Computed values

formula & symmetry & system & theory & remark & result \\
\hline
B-doped SiGe (F-43m, 8.7×10²⁰ cm⁻³, 3.7% of Si sites substituted) & - & ordered alloy, periodic dopants in charge state q = 0, undoped lattice parameters from r2SCAN, w/o SOC & LAK on r²SCAN geometries & not checked against measurements & valence-band shift ΔEv relative to the undoped crystal, aligned at the host cores 0.088 eV; spectral weight retained by the valence band edge 99 %; atom-projected weight of B at the valence band edge EV 2.1 %; doping-induced conduction band edge shift (aligned at the host cores) 0.071 eV; unfolded spectral weight of the conduction band minimum 99 %; B contribution to the conduction band minimum 0.8 % \\
pristine copper (111) substrate & - & S atom (bonded to 3 O and C) of intact adsorbed MeSO3H, 1.14 nm⁻² coverage & RPBE ΔSCF on r²SCAN+rVV10 geometries & not checked against measurements & core-level S 2p3/2 binding-energy shift (relative to S bonded to 3 O and C in gaseous MeSO3H, after adding the adsorbate-free surface's work function) -1.58 eV \\
MoSi2 & I4/mmm & C11b structure, in uniaxial strain normal to (100), lateral lattice held & r2SCAN & - & volume change at 1.2% tensile strain 1.2 %; volume change at 3% tensile strain 3.0 %; volume change at 6% tensile strain 6.0 %; volume change at 9% tensile strain 9.0 %; volume change at 12% tensile strain 12.0 %; volume change at 15% tensile strain 15.0 % \\
amorphous HfO2 film on amorphous SiO2 & - & O vacancy (charge +2; 0.3 Å into the amorphous HfO2 from the interface; nearest its centre are O at 1.5 Å, Hf at 2.0 Å and Si at 2.1 Å) in a stack & PBEsol on HSE06 geometries & atoms' shifts narrowly missed their lab check; one small model of the interface; includes a wider rearrangement of the stack; atoms move off their sites & defect-induced initial-state O 1s CLS of a single atom at 2.9 Å from the centre of the defect 0.57 eV; defect-induced initial-state O 1s CLS of a single atom at 3.0 Å from the centre of the defect 0.37 eV; defect-induced O 1s XPS binding energy shift in the initial-state approximation for the one atom of the lower-valued of 2 types located 3.2 Å from the center of the defect 0.37 eV; defect-induced O 1s BE shift without final-state effects (one atom 3.2 Å from the defect center, higher signed value of the 2 site types there) 0.47 eV; defect-induced initial-state Si 2p CLS of a single atom at 3.2 Å from the centre of the defect 1.89 eV; defect-induced initial-state Hf 4f CLS of a single atom at 3.4 Å from the centre of the defect 0.29 eV \\
GaF3 in its bulk form & R-3c & etch reaction GaF3(s) + 3 HCOOH(g) → Ga(HCOO)3(g) + 3 HF(g) & RPBE//r²SCAN+rVV10 & only r2SCAN+rVV10 has a lab check's verdict & overall reaction energy, normalized per atom removed 1.04 eV \\
gaseous WS2 & - & name: tungsten disulfide & ωB97M-V//ωB97X-D3(BJ) & not checked against measurements; a ground state's spin is unsure & vertical IP 8.29 eV; AIE 8.11 eV; EA (vertical) 2.28 eV; AEA 2.59 eV \\
a shorted capacitor of tetragonal (P4mm) PbTiO3 (001) between VN(001) electrodes & - & 17 cation planes thick, ending in PbO, rock-salt VN strained to fit the film, abrupt single-domain model, at the interface that the polarization points away from & r²SCAN+rVV10 & not checked against measurements; the electrode is strained by up to 5.3% & number of contacts per unit area between film O and electrode V atoms 6.6 per nm²; closest O(film)···V(electrode) contact 1.73 angstrom; ⟨d⟩ of O(film)–V(electrode) contacts 1.73 angstrom; number of contacts per unit area between film Pb and electrode V atoms 6.6 per nm²; closest Pb(film)···V(electrode) contact 3.16 angstrom; ⟨d⟩ of Pb(film)–V(electrode) contacts 3.16 angstrom \\
the aqueous cleavage of the Si-N bond of Si(OH)3-N(CH3)2 (a cluster model of SiCN) by OH⁻ & - & 3 further explicit waters, etchant at 1 mol/L, associative path & ωB97M-V/C-PCM//B3LYP-D4 & this method missed its lab check; ωB97M-V's Si-N barriers are far below those from measured etch rates & activation free energy at 25 °C (largest rise from the reactants or any earlier minimum) 42.2 kJ/mol; log10 k (Eyring, per bond, k in s⁻¹, 25 °C, 1 M etchant) 5.4 \\
rutile-structured TiO2 with 2 scandium substituted for titanium and 1 missing oxygen atom per 8 formula units & - & lowest arrangement found, (110) film clamped to the lattice of RuO2, space group Imm2, the ideal rutile cell's axes a ≤ b & LDA & the same calculation in r2SCAN+rVV10 missed its lab check; for one orientation of the dopants; r2SCAN+rVV10 missed a lab check of how strain shifts anatase's soft mode; undoped rutile TiO2 comes out much too soft & soft-mode frequency (E ∥ a) 268 1/cm; frequency of the soft mode polarized along b 268 1/cm; soft-mode frequency along the c axis 94 1/cm; a-axis soft-mode contribution normalized to the a-axis ionic dielectric constant 0.16; soft-mode share of the b-axis lattice permittivity 0.16; relative contribution of the soft mode to the lattice dielectric constant along c 0.15 \\
a-Ga2O3 with interstitial H & - & structure 6, 180 atoms per cell, EF = EC, μ = ½E(H2) & r2SCAN & a learned potential made the glass; not checked against measurements & lowest defect formation energy over all sites, charge state +1 -0.78 eV; formation energy at the energetically preferred site for net charge -1, taking only the hydride form for the -1 state 0.46 eV \\
gas-phase DEA reaction InBrI + e⁻ → InBr⁻ + I & - & - & ωB97M-V//ωB97X-D3(BJ) & not checked against measurements & 0 K thermochemical threshold energy 0.29 eV \\
a-SiO2 slab with 4.1 surface OH per nm² & - & bis(2,4-dimethylpentadienyl)ruthenium adsorbed, 1.45 nm² slab cell, gas phase at 10 Pa & transition-state theory on r²SCAN+rVV10 & not checked against measurements; one patch of a glass that a learned potential made; the slab has a lower form & base-10 logarithm of the equilibrium fractional coverage of the intact adsorbate at 250 °C, without reactions -2.8 \\
diamond (carbon) & - & mercury on a lattice site, ground-state configuration in each charge state & HSE06 & - & lowest principal value of the force dipole tensor at defect charge q = -1, Fermi level at the top of the valence band (positive when it dilates the crystal) 40.5 eV; middle eigenvalue of the elastic dipole tensor, charge state -1, EF at the valence band maximum (positive for lattice expansion) 54.6 eV; maximum principal elastic dipole, charge -1, EF − E_VBM = 0 (positive for expansion) 54.6 eV \\
Be-substituted ZnO in the zinc blende structure, with a Be cation site fraction of 41.7% & - & zero pressure, one Zn28Be20O48 SQS & r²SCAN+rVV10 & not checked against measurements & cell parameter a 4.220 angstrom \\
unsupported 3-cation-layer (111) slab cleaved from ferroelectric o-ZrO2 (Pca21) & - & c-axis polarization, 46 Å² cell, 4 H2O added to each surface, 1 H⁺ relocated from the positively poled to the negatively poled surface & one-shot HSE06 on r²SCAN+rVV10 orbitals and geometries & not checked against measurements; some molecules are loosely bound and turn easily; sensitive to the arrangement of H; the k-mesh can miss a band edge & ionization potential of the positively poled surface 7.00 eV; ionisation energy at the polarisation's negative face 6.41 eV; χ (P⁺ surface) 1.06 eV; depth of the conduction band minimum below the vacuum level of the negative polar face 0.47 eV; calculated Eg (counting any surface states) 5.94 eV \\
elementary step CH3CH(CH3)NCH(O)CHNCH(CH3)CH3* + * → CH3CH(CH3)NCHCHO* + CH3CH(CH3)N* on Ni(111) & - & - & r²SCAN+rVV10//rev-vdW-DF2 & the same calculation in rev-vdW-DF2 missed its lab check & intrinsic activation energy of the surface step, from the adsorbed reactant 0.72 eV \\
Ag & Fm-3m & r2SCAN structure & PBEsol & - & average Fermi velocity 14.3 ×10⁵ m/s \\
the gas-phase dissociation ScCl3(NCMe)⁻ → ScCl2(NCMe)⁻ (rearranged) + Cl & - & NCMe: acetonitrile & ωB97M-V//ωB97X-D3(BJ) & not checked against measurements & E_diss at 0 K 2.85 eV \\
bcc W(110) / 7 atomic planes of N-terminated rock-salt TiN(111) / hcp Ru(0001) junction & - & stack listed bottom to top, 10:9:12 surface unit cells, maximum strain 3.1%, twist between close-packed rows of successive crystals 0° then 29° & r2SCAN & an idealized interface & interfacial interlayer distance at the upper TiN/Ru interface 1.68 angstrom; shortest N-Ru distance across the top TiN/Ru interface 1.96 angstrom; shortest Ti-Ru distance across the top TiN/Ru interface 2.83 angstrom \\
H at an interstitial site in amorphous InGaZnO4 formed by cooling at 3 K/ps & - & charge state +1, OH group bound to Zn (1.96 Å) and In (2.17 Å) through O, H···O distance to the next O 1.77 Å & r2SCAN & a learned potential made the glass; this method's wavenumbers just missed their lab check & harmonic O–H bond-stretching wavenumber 3354 1/cm; O-H bond length 0.983 angstrom; QB(H) 0.59 e \\
TiN(111) bearing a full monolayer of O on the next N sites, one third of them capped with H, vs. amorphous SiO2 at 4.1 OH/nm² & - & initial uptake of dicarbonyl(cyclopentadienyl)(ethyl)ruthenium with no inhibitor, gas-phase precursor at a pressure of 10 Pa & transition-state theory on r²SCAN+rVV10 (no better than guessing on published processes) & this method missed its lab check on sticking probabilities; first steps on ideal surfaces, not a film's selectivity; one patch of a glass that a learned potential made; the slab has a lower form; this approach missed its lab check on selectivity; uptake on SiO2 is rough; uptake on oxidised TiN is rough & log₁₀ of the uptake-rate ratio of oxidized TiN to SiO2 at 150 °C -9.4; log₁₀ of the uptake-rate ratio of oxidized TiN to SiO2 at 250 °C -7.9; log₁₀ of the uptake-rate ratio of oxidized TiN to SiO2 at 350 °C -6.9 \\
gas-phase dissociative electron attachment e⁻ + InCl2(StBu) → InCl(StBu)⁻ + Cl & - & - & ωB97M-V//ωB97X-D3(BJ) & not checked against measurements & 0 K thermochemical threshold energy 1.02 eV \\
stack of amorphous Al2O3 between TiN(001) electrodes with 5.2 extra O atoms/nm² & - & - & LAK & one small model of the interface & Bader electron transfer from oxide to electrode per interface area -5.27 per nm² \\
rutile TiO2 with 1 Ba for Ti and 1 O vacancy in 12 formula units & - & lowest arrangement found, stress-free, space group P1, the ideal rutile cell's axes a ≤ b & r²SCAN+rVV10 & not checked against measurements; the rutile cell is probably only metastable; the rutile cell is partly reconstructed; the rutile cell can't hold a distortion that may lower it & lattice parameter along the a axis 4.638 angstrom; unit-cell dimension b 4.730 angstrom; cell parameter along the c axis 2.958 angstrom; volume per f.u. 32.40 Å³; maximum lattice angle deviation from 90° 2.8 degrees \\
Si–O bond cleavage in Si(OH)F2-OSiH3 (a cluster model of SiO2) by aqueous NH2OH attacking through its O atom & - & 3 additional explicit H₂O, etchant at 1 mol L⁻¹, associative reaction path & DLPNO-CCSD(T)/CBS//B3LYP-D4 plus ωB97M-V/SMD solvation & this method missed its lab check & free energy of the pre-reaction complex with respect to the isolated reactants at 25 °C 14.4 kJ/mol; relative Gibbs energy of TS1 (Si-O formation, 25 °C, separated reactants taken as zero) 29.3 kJ/mol; Gibbs free energy of the first intermediate (adduct) relative to the separated reactants at 25 °C 3.7 kJ/mol; ΔG of TS2 vs. separated reactants (Si–O formation, 25 °C) 45.8 kJ/mol; ΔG(separated reactants → adduct Int2) at 25 °C 41.4 kJ/mol; ΔG‡ of TS3 (step with 3 H transfers) with respect to the separated reactants at 25 °C 77.9 kJ/mol \\
clean (101) facet of anatase-phase TiO2 & - & ordered monolayer of the thiol C4H10S (R-SH → RS* + H*, R = butyl, H* on a surface anion), 5.17 × 10¹⁴ molecules/cm², 2 per cell & BEEF-vdW on rev-vdW-DF2 geometries & not checked against measurements; protons moved, so the layer isn't quite the equation's product & reaction energy per molecule relative to the uncoated surface and gas-phase molecules (negative = favorable) -0.59 eV \\
Σ3(11-1)/(-1-15)[1-10] asymmetric tilt GB in bcc Mo & - & - & PBEsol + Landauer transport & the same calculation in r2SCAN missed its lab check & specific resistance 0.736 fΩ m²; average reflection probability R for electrons incident from the (11-1) grain 47.8 %; average reflection probability R for electrons incident from the (-1-15) grain 48.6 %; Landauer conductance per unit area 0.6544 ×10¹⁵ S/m² \\
N in place of one Si atom 4.4 Å below the Si-terminated tetragonal WSi2(112) surface & - & N relaxes off the site & rev-vdW-DF2 & this method missed its lab check on pure metals & energy change on replacing one silicon atom with nitrogen drawn from gaseous NH3 less 3/2 H2, the removed atom going to solid silicon 3.92 eV \\
freestanding (010)-oriented nonpolar Pbcn HfO2 thin film with a thickness of 5 cation layers & - & orientation given in the axes of a 4.9 × 5.7 × 5.2 Å cell, both faces clean & HSE06 on r²SCAN+rVV10 geometries & not checked against measurements & surface energy σ (mean of both faces) 1.41 J m⁻²; total energy relative to the bulk m-phase (P21/c) 515.5 meV per cation; E(parent bulk) − E(monoclinic P21/c bulk) 65.5 meV per cation; absolute vacuum-level difference between the two surfaces 0.01 eV \\
surface-fluorinated rutile-type SnO2(110) with an areal F density of 9.3 nm⁻² & - & reaction Sn(CH3)4* → Sn vacancy + Sn(CH3)4(g) at a top Sn atom (originally bonded to 5 O and 1 F), periodic surface cell, 1.29 nm² in area & ωB97M-V//r²SCAN+rVV10 & not checked against measurements; a state may be metastable; sensitive to the slab's thickness; the last uptake includes an O atom's return to its site & desorption energy (E_des) of the etch product 0.83 eV \\
reaction GaFCl2(g) → GaCl2(g) + F(g) & - & - & ωB97M-V//ωB97X-D3(BJ) & not checked against measurements & BDE(0 K) 5.14 eV \\
gas-phase reaction MoH2Cp2 + Si(OH)(NH2)3 → MoH(OSi(NH2)3)Cp2 + H2 & - & second reactant: a molecular model of a silanol on nitride; surface modeled: silicon nitride & ωB97X-D3(BJ) & - & new Mo–O bond length in the first product 2.05 angstrom; Mayer bond order of the new Mo-O bond in the first product 0.65; Hirshfeld charge q(Mo) in the first product 0.51 e; bond length d_H-H (new bond in product 2) 0.76 angstrom; H–H Mayer bond order (newly formed bond, second product) 1.00 \\